DFT results

According to r2SCAN+rVV10//rev-vdW-DF2, splitting of chemisorbed MoOBr2 into adsorbed MoBr2 and an oxygen adatom on Si-terminated Mo3Si(110) (remark: the same calculation in rev-vdW-DF2 missed its lab check) has an energy barrier for the surface reaction from the adsorbed initial state of 0.56 eV. According to GGA-PBEsol, randomly placed interstitial O atoms in Ru (space group P63/mmc) (6.2 per 100 lattice sites) has a root-mean-square displacement of atoms from their ideal lattice positions of 0.16 Å, a largest principal strain against the perfect crystal at equal volume (in any cell, uncertain by up to 2 points) of 1.4 % and an average interstitial–Ru coordination number of 4. At the r2SCAN-D4//ωB97X-D3(BJ) level, the gas-phase dissociative electron attachment e⁻ + Zr(OiPr)3 → Zr(OiPr)2 + OiPr⁻ (remark: not checked against measurements; a ground state's spin is unsure) shows a thermochemical threshold at 0 K of 3.46 eV. According to rev-vdW-DF2, the reaction COOH* → CO2* + H* on Ni/Si-terminated NiSi(010) (axes b < a < c) has a stretched O-H bond length in the TS geometry (bond breaking) of 1.29 Å, an abs(ν_imag) at the TS, rigid slab of 1371 cm⁻¹, a q_ads(TS), net Bader charge of -1.30 e and a ZPE correction to the forward barrier of -0.19 eV. According to rev-vdW-DF2, Al_2 cluster on the clean GaAs(110) surface (most favorable adsorption geometry found, cluster unreacted with the surface) (remark: the same calculation in r2SCAN+rVV10 missed its lab check; the flat form isn't level) has an energy gain per atom on clustering of isolated adatoms (positive if clustering is favorable) of 0.28 eV, an energy cost of splitting off one atom as an isolated adatom of 0.55 eV, an energy per atom above the bulk-metal reference of 0.91 eV and an Eb/n relative to isolated gas-phase atoms (positive = bound) of 2.44 eV. According to PBEsol ΔSCF on r2SCAN+rVV10 geometries, an N atom (bonded to 2 C and Hf; one of 2 alike) of intact adsorbed Hf(NMe2)4 on (2×2)-O_fcc/Ir(111) at θ_O = 0.25 (areal coverage of 0.98 per square nanometer) (remark: not checked against measurements) has a N 1s core-level shift relative to N bonded to 2 C and Hf in gas-phase Hf(NMe2)4 (adsorbate-free surface's work function added) of 0.22 eV. At the rev-vdW-DF2 level, a 5-layer stack of MoS2 in AbA BcB CaC BcB CaC stacking (bottom-up stacking notation, uppercase anions) (remark: not checked against measurements) shows an electrostatic potential offset of layer 2 relative to layer 1 (averaged over each layer's atoms, layers labelled from the bottom) of -52.9 mV, an electrostatic potential offset of layer 3 relative to layer 2 (averaged over each layer's atoms, layers labelled from the bottom) of -61.3 mV, an electrostatic potential offset of layer 4 relative to layer 3 (averaged over each layer's atoms, layers labelled from the bottom) of 60.0 mV and an electrostatic potential offset of layer 5 relative to layer 4 (averaged over each layer's atoms, layers labelled from the bottom) of -70.0 mV. According to RPBE//r2SCAN+rVV10, a previously adsorbate-free noncrystalline InGaZnO4 surface carrying 5.2 hydrogen adatoms per square nanometer (cell area 1.16 nm²) (remark: a rebuilt layer, which a real surface needn't reach; one patch of a glass that a learned potential made) has a shift of the vacuum level from the unmodified surface, relative to the potential deep in the slab of -0.89 eV. According to ωB97M-V/SMD//B3LYP-D4, Si–Si bond oxidation in Si(SiH3)2(OH)-SiH3 (Si cluster model) by aqueous HO2⁻ (6 extra explicit H2O, [etchant] = 1 M, multistep oxidation pathway) (remark: this method missed its lab check) has a ΔG of the reactant complex vs. separated reactants (25 °C) of -10.7 kJ/mol, a ΔG‡(TS1) vs. separated reactants (Si–O formation, 25 °C) of 22.5 kJ/mol, a free energy ΔG of the reaction intermediate referenced to infinitely separated reactants (adduct, 25 °C) of 3.4 kJ/mol, a Gibbs free energy of TS2 (Si–O formation, Si–Si and O–O cleavage, H transfer) relative to the separated reactants at 25 °C of 15.5 kJ/mol and a relative free energy of the product complex (PC) at 25 °C, with the sum of the isolated reactants set to zero of -527.7 kJ/mol. According to rev-vdW-DF2, manganese replacing one host atom in the outermost plane of the tungsten (110) surface has a height of the manganese atom over the uppermost atoms of the pristine surface of -0.07 Å, a distance of Mn from the ideal lattice position of 0.07 Å, a nearest-neighbor Mn–W distance of 2.64 Å, a q_Bader(Mn) of 0.11 e, a change in the slab's magnetic moment of 2.3 μB and a maximum host-atom displacement Δr_max of 0.02 Å. According to rev-vdW-DF2, Se_Ga defect in a free-standing GaSe monolayer (remark: not checked against measurements) has a ΔHf for q = 0 with solid Se and solid Ga as reservoirs of 2.58 eV, a formation energy at q = 0 under gallium-rich conditions of 3.64 eV and a formation energy at q = 0 under selenium-rich conditions of 1.52 eV. According to ωB97M-V//ωB97X-D3(BJ), gaseous TiCpCl3 (name: trichloro(cyclopentadienyl)titanium) (remark: not checked against measurements) has a vertical ionisation energy (VIE) of 9.76 eV, an adiabatic ionisation potential (AIP) of 9.33 eV, an EA_v of 1.86 eV, an EA_ad of 2.41 eV and an anion vertical electron detachment energy (VEDE) of 2.73 eV. At the PW6B95-D3(BJ)//ωB97X-D3(BJ) level, the product complex of the gas-phase ligand exchange Al(CH3CH(CH3)O)(CH3)2 + AlCl3 → Al(CH3CH(CH3)O)(CH3)Cl + Al(CH3)Cl2 (singlet) (remark: not checked against measurements) shows an enthalpy at 298 K with respect to the infinitely separated reactants of -242.2 kJ/mol. According to transition-state theory on ωB97M-V//r2SCAN+rVV10, the etch step HF(g) → F (on 1 Hf) + H (on 1 O) (HF splitting its H-F bond, starting over Hf and O) on amorphous HfO2 (6.7 OH/nm²) (cell area 1.19 nm²) (remark: not checked against measurements; one patch of a glass that a learned potential made) has a log10 of the rate constant (s⁻¹) from the adsorbed state at 25 °C of 8.7, a log10 of the rate constant (s⁻¹) from the adsorbed state at 250 °C of 10.3 and a log10 of the rate constant (s⁻¹) from the adsorbed state at 600 °C of 11.1. At the transition-state theory on optB88-vdW//r2SCAN+rVV10 level, the reaction pyridine → C5H4N* + H* (by C-H scission) on bare Mo(110) (1.12 nm² cell, gas at 10 Pa) (remark: r2SCAN+rVV10 missed its lab check on sticking probabilities) shows an Arrhenius activation energy for reaction from the adsorbed state (250 °C) of 0.66 eV, a base-10 logarithm of the unimolecular rate constant from the adsorbed state in s⁻¹ at 250 °C of 7.0, a log10 kr (reverse reaction, kr in s⁻¹) at 250 °C of 5.2 and a lg of the reactive collision probability at the surface at 250 °C of 0.0. At the rev-vdW-DF2 on r2SCAN+rVV10 geometries level, one Fe atom on a free-standing trigonal-prismatic (1H) WSe2 monolayer lacking one Se atom in the upper face and the Se atom directly beneath it (remark: the same calculation in r2SCAN+rVV10 missed its lab check) shows a binding energy at the most stable site, relative to the free atom (positive = bound) of 3.51 eV, a saddle-point energy for permeation relative to the free atom of -1.96 eV, a relative energy of the deepest site (zero: adatom on pristine sheet) of -1.98 eV and a saddle-point energy for permeation through the sheet, relative to an adatom on the pristine sheet of -0.42 eV. At the r2SCAN+rVV10 level, one triplet O2 molecule in BPSG (Si28B6P4O75 model, Si:B:P = 14:3:2) (most stable site in a single supercell, center 3.01 Å from the nearest unperturbed host atom, shortest guest–host distance d(O–O) = 2.91 Å, static) (remark: the glass is a bond-switching model; the search can miss sites where the gas takes an electron or reacts) shows a highest harmonic frequency from the guest-only partial Hessian of 1640 cm⁻¹, a 2nd highest harmonic frequency from the guest-only partial Hessian of 120 cm⁻¹, a 3rd highest guest harmonic frequency in the frozen-host approximation of 110 cm⁻¹, a 4th highest harmonic frequency of the guest (host atoms fixed) of 100 cm⁻¹, a 5th highest harmonic frequency of the guest (host atoms fixed) of 80 cm⁻¹ and a 6th highest harmonic frequency of the guest (host atoms fixed) of 70 cm⁻¹. At the PBE0-D3(BJ)/SMD//B3LYP-D4 level, the aqueous reaction HCl + GeH2(GeH3)2 → GeHCl(GeH3)2 + H2 (undissociated molecules at 1 mol/L in pure water, no explicit solvent) (remark: checked against only a few measurements) shows a change in Gibbs energy on reaction at 25 °C of -49.4 kJ/mol. According to DD-PBE0 on r2SCAN geometries, interstitially incorporated Li in amorphous WO3 (εF = Eg/2, referenced to the VBM) (remark: not checked against measurements; a learned potential made the glass) has a preferred charge state of 1 e. At the r2SCAN+rVV10 level, SnCl4 adsorbed on Si(100)-(2×1) with one OH and one H per dimer, all OH on the same side of the row (associative (non-dissociative) adsorption at 0.85 nm⁻²) (remark: at best metastable, as a reacted form is lower in r2SCAN+rVV10) shows an adsorbate charge state from Bader charge analysis (net charge, electron gain negative) of -0.08 e and an adsorption-induced vacuum level shift of 0.83 eV. According to ωB97M-V//r2SCAN+rVV10, the etch reaction ZnO(s) + 2 HCl(g) + 2 NH3(g) → ZnCl2(NH3)2(g) + H2O(g) of ZnO bulk phase (space group P63mc) (remark: only r2SCAN+rVV10 has a lab check's verdict) has an overall reaction energy, normalized per atom removed of -1.74 eV. According to DD-RSH-CAM, Mo_i in B-tantalum(V) oxide has a minimum Mo–O interatomic distance in charge state +6 of 1.77 Å, a minimum Mo–O interatomic distance in charge state +5 of 1.78 Å, a minimum Mo–O interatomic distance in charge state +4 of 1.89 Å, a minimum Mo–O interatomic distance in charge state +3 of 2.02 Å, a minimum Mo–O interatomic distance in charge state +2 of 2.06 Å and a minimum Mo–O interatomic distance in charge state +1 of 2.06 Å. At the ωB97X-D3(BJ) level, gaseous SnMe3(CH2Ph)⁺ (doublet, cation of: (benzyl)trimethyltin) shows a shortest center-to-ligand Sn-C distance of 2.111 Å, a maximum centre-to-ligand Sn–C distance of 2.379 Å, a min ∠C-Sn-C of 96 ° and a maximum C-Sn-C angle of 117 °. According to r2SCAN+rVV10, Pca2₁ Hf0.5Zr0.5O2 with 12.5% Sc on cation sites, compensated by vacancies on 3.12% of O sites (single-domain (111) epitaxial film at 0% in-plane biaxial strain, single Hf14Zr14Sc4O62 SQS, 1 ∥ long axis, 3 ∥ polarization defined relative to the fluorite phase) (remark: not checked against measurements; functionals disagree widely) has a piezoelectric coefficient e33 of -0.08 C/m². According to LC-ωPBE-D3(BJ)/SMD//B3LYP-D4, the aqueous cleavage of the Si-O bond of SiF3-OSi(CH3)3 (a cluster model of a silylated oxide or low-k film) by acid hydrolysis with H3O⁺ (3 extra explicit H2O, [etchant] = 1 M, associative pathway) (remark: this method missed its lab check) has a ΔG of the reactant complex vs. separated reactants (25 °C) of 40.9 kJ/mol, a relative free energy ΔG of the adduct IM1 at 25 °C (separated reactants taken as zero) of 56.0 kJ/mol, a Gibbs free energy of the second transition state (H transfer) relative to the separated reactants at 25 °C of 73.8 kJ/mol, a ΔG(separated reactants → adduct Int2) at 25 °C of 66.3 kJ/mol, a relative Gibbs energy of the third transition state (hydrogen transfer, 25 °C, separated reactants = 0) of 66.3 kJ/mol and a relative free energy of the product complex (PC) at 25 °C, with the sum of the isolated reactants set to zero of 59.4 kJ/mol. According to optB88-vdW//rev-vdW-DF2, Al(N(CH3)2)(Me-amd)* → Al(Me-amd)* + N(CH3)2* on the Al/Sc-terminated Al3Sc(111) surface (Me-amd: N,N'-dimethylacetamidinate) (remark: this method puts whole depositions too far uphill) has a reaction energy with each species adsorbed separately of 0.62 eV. According to RPBE//rev-vdW-DF2, Ti(NH2)I/TiN(100) with mixed N/Ti termination (remark: the same calculation in rev-vdW-DF2 missed its lab check) has an E_f (vs. Ti(s), HI(g), NH3(g), H2(g)) of -1.82 eV. According to HSE, a C_Si-F_O pair in α-quartz silicon dioxide (lowest-energy configuration for each charge state) (remark: depends on the cell's size; not checked against measurements) has a min eig(Pij), elastic dipole tensor, q = -1, EF − E_VBM = 0 (positive for expansion) of -17.5 eV, an intermediate principal component of the defect elastic dipole in charge state -1, Fermi energy at the valence-band maximum, positive for a defect that expands the host of -6.6 eV and a P1 in the -1 charge state for EF = Ev (elastic dipole principal values ordered P1 ≥ P2 ≥ P3, positive for dilatation of the crystal) of 1.1 eV. According to ωB97X-D3(BJ), gaseous SnMe2(vinyl)⁺ (singlet, cation of: dimethyl(vinyl)tin) has a shortest center-to-ligand Sn-C distance of 2.069 Å, a maximum centre-to-ligand Sn–C distance of 2.099 Å, a min ∠C-Sn-C of 118 ° and a maximum C-Sn-C angle of 121 °. At the LAK on r2SCAN geometries level, InGaZnO4:Si (R3m, 25% substitution on the Zn site, [Si] = 3.1×10²¹ cm⁻³) (periodically doped crystal, Ga and Zn segregated by layer, neutral dopants, cell held at the pristine r2SCAN size and shape, no spin-orbit interaction) (remark: the same calculation in HSE06 missed its lab check) shows an electron effective mass from the plasma frequency of 0.861 m0 and an unscreened Drude plasma energy of 3.13 eV. At the r2SCAN+rVV10//rev-vdW-DF2 level, the dissociation of adsorbed BO into adsorbed B and O on Al-terminated θ-CuAl2(001) (remark: the same calculation in rev-vdW-DF2 missed its lab check) shows an energy barrier for the surface reaction from the adsorbed initial state of 0.55 eV. At the unimolecular rate theory on PBE0-D3(BJ) level, gaseous RuOF2 (at 10 Pa with 100 Pa N2 as the bath gas) (remark: the same calculation in ωB97M-V missed its lab check on main-group rates; the fastest channel needs a change of spin, so may be far slower; a ground state's spin is unsure; spin-orbit coupling is treated only roughly) shows a log k upper limit (base 10, k in s⁻¹) for total one-step unimolecular decomposition at 100 °C of -40.2, a log k upper limit (base 10, k in s⁻¹) for total one-step unimolecular decomposition at 200 °C of -29.1, a log k upper limit (base 10, k in s⁻¹) for total one-step unimolecular decomposition at 300 °C of -21.9 and a log k upper limit (base 10, k in s⁻¹) for total one-step unimolecular decomposition at 400 °C of -16.9.